Simulation summary

Task: estimate the PET-OMat-S (machine-learned potential) result for monoclinic PtNiGeSi (100) (P21) (9.7 Å thick layer).
Answer: surface energy 0.7 J/m²

Q: What does HSE03 give for the (110) surface of HfZrO4 (I41/a) (7.1 Å film)?
A: The electron affinity is 1.8 eV.

Task: estimate the SCAN result for a neutral vacancy on the tantalum sublattice (V_Ta) in tetragonal WTaO4 (P-421m) (relative to the pure elements, supercell of 24 atoms) (remark: doubtful: it includes the strain energy of another functional's geometry).
Answer: defect formation energy 3.3 eV

Q: What does HSE06@PBE give for wurtzite boron nitride (10-10) (11.0 Å thick layer)?
A: The ionization potential is 7.3 eV.

Q: What does rev-vdW-DF2 give for a neutral selenium-on-sulfur antisite defect (Se_S) (next to 3 Zr) in trigonal ZrPtS2Se2 (P3m1) (relative to the pure elements, supercell of 24 atoms)?
A: The defect formation energy is 0.5 eV.

Task: estimate the DFT (PBEsol) result for tetragonal lead zirconate titanate 50/50 (Pb2ZrTiO6) (I4/m) (remark: doubtful: it includes the strain energy of another functional's geometry).
Answer: energy of formation -2.4 eV per atom

Q: What does HSE06@PBE give for the (100) surface of ZnSnO3 (C2/m) (19.0 Å film)?
A: The electron affinity is 5.4 eV.

Q: What does DFT (PBE) give for CdHg2STe2 (P3m1)?
A: The lowest optical phonon at the zone centre (negative if imaginary) is 19.80 cm⁻¹.

Task: estimate the DFT (PBEsol) result for Si substituting for P in Al2NP (P3m1) (1 in 9).
Answer: lattice constant a 3.429 Å, lattice constant c 5.869 Å, mean distance from the doped site to its 4 nearest neighbours 2.350 Å and change in volume per atom 0.002 %

Q: What does DFT (PBE) give for orthorhombic LuScAlN3 (010) (Imm2) (4.5 Å thick layer)?
A: The ionization potential is 3.3 eV.

Q: What does PET-OMat-S (machine-learned potential) give for a neutral vacancy on the tungsten sublattice (V_W) (site 2 of 2) in hexagonal NbW3Se8 (P-6m2) (relative to the pure elements, supercell of 36 atoms) (remark: doubtful: it includes the strain energy of another functional's geometry)?
A: The defect formation energy is 4.0 eV.

Task: estimate the TPSS result for orthorhombic Ta2NbRu9 (Cmmm).
Answer: density of states within about 0.4 eV of the Fermi level 1.106 states/eV per atom

Task: estimate the DFT (r2SCAN) result for P substituting for S in PtS (P42/mmc) (12.5% P).
Answer: lattice constant a 3.481 Å, lattice constant c 6.171 Å, mean distance from the doped site to its 4 nearest neighbours 2.287 Å and change in volume per atom 0.086 %

Q: What does r2SCAN+D3(BJ) give for a silicon dopant on an indium site (Si_In) in trigonal InGa3Se4 (P3m1) (sublattice concentration 1/4) (remark: doubtful)?
A: The substitution energy is 1.8 eV.

Q: What does DFT (PBE) give for orthorhombic CsKNaScF6 (Pmmm)?
A: The volume is 17 Å³ per atom.

Q: What does DFT (PBE) give for a neutral vacancy on the zirconium sublattice (V_Zr) (site 1 of 2) in orthorhombic HfZr3O8 (Pmm2) (relative to the pure elements, supercell of 24 atoms)?
A: The defect formation energy is 15.9 eV.